* BeZnTe2 in P3m1, no. 156: PBEsol electron effective mass 0.34 m_e
* MgHgSiGeP4 in I-4: GLLB-SC (remark: doubtful) electron effective mass 0.26 m_e